Within GFN1-xTB (tight binding), ScTi3C4 [Cmmm] (+3% biaxial strain in the (010) plane) is found to have a total energy per atom referenced to zero strain of 22.08 meV/atom and an average in-plane stress (tensile positive) of 10.93 GPa.